ωB97M-V//ωB97X-D3(BJ) run on gas-phase dissociative electron attachment e⁻ + Co(vtms)(CO)(NO) → Co(vtms)(CO) + NO⁻, vtms: vinyltrimethylsilane (remark: not checked against measurements; spin-contaminated) finished: thermochemical onset at 0 K = 1.61 eV
r²SCAN+rVV10//rev-vdW-DF2 run on reaction Si2H6* → 2 SiH3* on Ir(111) precovered with 2.5 Me-amd per nm², 1.61 nm² cell, Me-amd: N,N'-dimethylacetamidinate (remark: not checked against measurements; it may split as it lands; a bond is so stretched that an adsorbate may be little more than its pieces) finished: ΔrE for separately adsorbed species = -4.21 eV
ωB97M-V/SMD//B3LYP-D4 with 12 explicit outer waters and a learned potential's vibrations run on aqueous conversion of [TiCl(OH)3(H2O)2]⁻ (octahedral, doublet) to [TiCl(OH)3(H2O)]⁻ (trigonal bipyramidal, doublet), reaction balanced with liquid water (remark: not checked against measurements; unsure by about 10 kJ/mol) finished: standard Gibbs free energy change at 25 °C = 16.0 kJ/mol
RPBE//rev-vdW-DF2 run on reaction Al(CH3CH(CH2)CH3)I2* → AlI2* + CH3CH(CH2)CH3* on Al/Cu-terminated η2-CuAl(001) (axes b < c < a) finished: forward activation barrier from the adsorbed reactant = 0.62 eV, apparent activation energy relative to the gas-phase reactant = -0.53 eV
r²SCAN+rVV10 run on α-cristobalite SiO2(101) slab with 4.9 single Si–OH groups per square nanometer of surface, reaction B-O-H* + TiCl4 → B-O-TiCl3* + HCl (next cycle's ligand exchange; following O-H* + BCl3 → O-BCl2* + HCl and then O-BCl2* + H2O → O-BCl(OH)* + HCl and then O-BCl(OH)* + H2O → O-B(OH)2* + HCl; the grafted B is bonded to one O of the surface), A_cell = 1.63 nm² finished: zero-point vibrational energy (ZPVE) correction to the barrier from the adsorbed state = -0.18 eV, ZPE(TS) − ZPE(separated reactants) = -0.14 eV, ΔZPE_ads (pre-reaction state) = 0.03 eV, zero-point vibrational energy (ZPVE) correction to the energy of reaction, from separated reactants to separated products = -0.14 eV
DFT-r2SCAN run on a-In–Ga–Zn–O with cation ratio In:Ga:Zn = 4:1:1, Zn atom (bonded to 5 O; to 4 O without the defect; 3.02 Å from the defect) at an O vacancy holding two H (charge +2; as one H on metal and a hydroxyl; the missing O was bonded to 3 In and 1 Zn; nearest metals In at 2.1 Å, In at 2.3 Å, Zn at 2.3 Å, In at 2.6 Å and Ga at 3.3 Å) (remark: such values missed their lab check; a learned potential made the glass) finished: electric quadrupole interaction constant C_Q(⁶⁷Zn) = 14.1 MHz, electric field gradient asymmetry parameter = 0.49
ωB97M-V//ωB97X-D3(BJ) run on gas-phase dissociation MgCp(OtBu) → Mg(OtBu) + Cp (remark: not checked against measurements) finished: bond dissociation energy (BDE) at 0 K = 3.59 eV
LDA on r²SCAN+rVV10 geometries run on freestanding Hf0.5Zr0.5O2 membrane with (011) faces and 8 cation layers, derived from the polar oIII polymorph (Pca2_1), spontaneous polarization along c, Hf/Zr/Hf/Zr plane sequence, top and bottom surfaces each with 3 HCl added per 37 Å² (remark: not checked against measurements; includes the effect of the field from its faces' net charge; it may have no barrier to the lower form; only metastable) finished: surface excess energy per unit area relative to the parent crystal and gaseous HCl at 0 K, averaged over both sides = -0.365 J m⁻², E_rel w.r.t. monoclinic P21/c bulk and HCl(g) at 0 K = -63.4 meV per cation
transition-state theory on RPBE with r²SCAN+rVV10's prefactor run on Si monomer on bare TaC(100) (remark: the same calculation in r2SCAN+rVV10 missed its lab check on barriers) finished: surface-diffusion hop rate per path, lowest-barrier direction, 25 °C = 440 s⁻¹, surface-diffusion hop rate per path, lowest-barrier direction, 100 °C = 40000 s⁻¹, surface-diffusion hop rate per path, lowest-barrier direction, 250 °C = 6.8e+06 s⁻¹, surface-diffusion hop rate per path, lowest-barrier direction, 400 °C = 1.2e+08 s⁻¹
r²SCAN on r²SCAN+rVV10 geometries run on HfSiO4 glass, reaction Si-O + HCl → Si-Cl + H-O of one molecule with one Si-O bond, for a representative 1.65 Å bond between the Si under attack (bound to 4 O) and the leaving-group O (bound to 1 Si and 2 Hf, at 125° and 137° to the bond) (remark: not checked against measurements; a learned potential made the glass; the search is unsure in glasses with a metal) finished: energy of the unreacted molecule adjacent to the bond vs. the isolated molecule and guest-free glass = 1.34 eV
r²SCAN+rVV10 run on one Pt adatom on freestanding perfect 1H-WSe2 monolayer with the in-plane lattice expanded by 4% biaxially (remark: not checked against measurements; the top is a crossing of two electronic states; a trap on the path costs more to leave; assumes that the spin changes freely) finished: through-plane migration barrier across the sheet from the landing site = 1.00 eV
DD-PBE0 + transition-state theory with r²SCAN prefactors run on hydrogen interstitial defect in a-In-W-O, In/W = 5/1, structure 5, 165 atoms per cell (remark: a learned potential made the glass; the activation energy is too high, to judge by measurements on In-Ga-Zn oxides) finished: log D (base 10, D in cm²/s) at 100 °C with EF pinned at the CBM and trapping in the -1 charge state = -17.5, log D (base 10, D in cm²/s) at 200 °C with EF pinned at the CBM and trapping in the -1 charge state = -13.9, log D (base 10, D in cm²/s) at 300 °C with EF pinned at the CBM and trapping in the -1 charge state = -11.5, log D (base 10, D in cm²/s) at 400 °C with EF pinned at the CBM and trapping in the -1 charge state = -9.8
PBEsol on r²SCAN geometries run on cubic cobalt disilicide (CoSi2) (Fm-3m), migration of the Cd interstitial (remark: not checked against measurements) finished: barrier to long-range 3D migration = 2.78 eV, transition-state solution energy of Cd, highest saddle, vs. elemental bulk Cd = 5.88 eV
r²SCAN molecular dynamics run on initially bare Mo(110), then modified (added H: 28.6 per nm²), recoil ejection of MoH2 from the surface, kick along the outward normal to the group MoH2 as a whole, which has 6 Mo-Mo and 5 Mo-H bonds to the surface and whose Mo lies 1.59 Å below the highest atom, 0.84 nm² cell at 0 K, one trajectory after a recoil of 6.639 eV finished: potential energy change ΔV at 193.99 fs along the trajectory = 5.28 eV
transition-state theory on r²SCAN+rVV10 with PBEsol's prefactor run on a single Ru adatom at an A step (with a square microfacet) of Pd(111) (remark: this method missed its lab check on barriers; the adatom is metastable, as it's lower once it enters or rearranges the surface; the slab's magnetism may be an artefact; the prefactor is assumed, and may be tenfold off; only a scale, as the barrier is under 3 kT) finished: step-edge exchange rate per path for adatom descent at 25 °C = 1.7e+12 s⁻¹, step-edge exchange rate per path for adatom descent at 100 °C = 1.8e+12 s⁻¹, step-edge exchange rate per path for adatom descent at 250 °C = 2e+12 s⁻¹, step-edge exchange rate per path for adatom descent at 400 °C = 2.1e+12 s⁻¹
HSE06 on r²SCAN geometries run on a-In-Zn-O (cation ratio In:Zn = 5:1), In atom (bonded to 5 O; 3.73 Å from the defect) at two interstitial H from a split H2 (charge 0; as one H on metal and a hydroxyl; the metals nearest to either H are In at 1.8 Å, Zn at 2.3 Å, In at 2.6 Å, In at 2.8 Å and In at 3.2 Å) (remark: such values missed their lab check, which had only other elements; a learned potential made the glass) finished: C_Q (e²qQ/h) of ¹¹⁵In = 258 MHz
DFT-r2SCAN run on zinc blende ZnTe, (P_{Te}–H_{i}) defect complex, charge 0, C3v symmetry, local vibrational mode: the 6th highest of 7 found about its light atoms, mostly of atoms other than the defect's H and P, 2-fold degenerate, in a phonon gap (remark: its lab check passed, but had no case like this; the defect has a further local mode, which wasn't calculated) finished: ν_harm = 156 cm^-1
PBEsol on HSE06 geometries run on diamond cubic Si (Fd-3m), Bi on Si's site next to interstitial Si, charge 0, spin 1/2, about Cs symmetry, nucleus: Si with 4 Si at 2.29 to 2.45 Å and 1 Bi at 3.06 Å, part of the defect, 3.06 Å from the atom with the most spin finished: N↑ − N↓ in the atom's Voronoi cell = 0.048 electrons
HSE06-D3(BJ)//r²SCAN+rVV10 run on (111) surface of germanium with every outermost atom terminated by a single hydrogen atom, etch step (*Ge)GeCl3 + HF(g) + H2O(g) → *GeH + GeCl3F(g) + H2O(g) (HF breaking the last Ge-Ge back bond, with H2O as the proton's relay), A_cell = 1.25 nm² (remark: not checked against measurements) finished: E_coads (both molecules before reaction, negative when bound) = -0.78 eV, overall reaction energy (isolated reactants to isolated products) = 0.82 eV, E(adsorbed products) − E(separated reactants) = 0.24 eV, ΔE for desorbing both volatile reaction products = 0.58 eV
DFT-PBEsol run on Mn substituting for Sc at the coincidence interface of Al3Sc(111) with Ta-terminated WC-type TaN(0001), one solute atom per 0.87 nm², matched at 1:4 surface cells, rotated by 0°, TaN strained by -1.6% and -1.6% (remark: the same calculation in r2SCAN missed its lab check; an idealized interface, with no sites tried inside the TaN; the conductor would break within itself first) finished: Rice-Wang strengthening energy per solute atom (positive = strengthening, negative = embrittling), solute remaining on the Al3Sc surface = 0.04 eV
r²SCAN ΔSCF on r²SCAN+rVV10 geometries run on bare InP (110) substrate, C atom (in C2H6In; bonded to 3 H and In; C-In 2.17 Å) of the adsorbed product of the step InMe3 → InMe2* + Me*, coverage 0.68 × 10¹⁴ cm⁻² (remark: not checked against measurements; the product may have lower forms) finished: C 1s core-level shift relative to C bonded to 3 H and In in gas-phase InMe3 = -0.56 eV, initial-state contribution to the C 1s core-level binding-energy shift relative to C bonded to 3 H and In in gaseous InMe3 = 1.36 eV, ΔEFS, final-state part of the C 1s CLS referenced to C bound to 3 H and In in gaseous In(CH3)3 = -1.92 eV
r²SCAN+rVV10 on rescaled rev-vdW-DF2 geometries run on In in place of one Sc atom 2.6 Å below the Sc-terminated ScSi(010) surface, axes c < a < b (remark: the same calculation in rev-vdW-DF2 missed its lab check on pure metals; run without spin, though it may be magnetic) finished: ΔE for host + InH3(g) → host with In in place of one Sc + 3/2 H2(g) + Sc(s) = 0.92 eV, segregation energy relative to the equivalent site 4.8 Å below the surface (negative if this site is favored) = 0.01 eV
DFT-HSE06 run on monoclinic HfO2 (P21/c), Si on Hf's site next to Zr on Hf's site, charge -1, spin 1/2, about C1 symmetry, nucleus: O with 3 Hf at 2.05 to 2.15 Å, 2.75 Å from the atom with the most spin finished: isotropic part of the ¹⁷O hyperfine tensor = -29.6 MHz, ¹⁷O anisotropic HFCC A_aniso (A∥ = A_iso + 2A_aniso) = -2.95 MHz, electric quadrupole interaction constant eQV_zz/h of O-17 = -0.85 MHz, asymmetry parameter η = 0.45, N↑ − N↓ in the atom's Voronoi cell = 0.036 electrons, atomic s spin population ρs (PAW sphere) = 0.003 electrons
RPBE run on diffusion of the pair of substitutional Cu and a vacancy on Si sites along the (114)[1-10] symmetric tilt grain boundary in C11b MoSi2 (remark: not checked against measurements) finished: energy barrier to migration along [1-10] = 1.55 eV, energy barrier to migration along [22-1] = 3.58 eV, excess migration barrier over bulk for the easiest direction = 1.06 eV, migration barrier in the easiest direction minus the bulk's, plus the segregation energy = -2.30 eV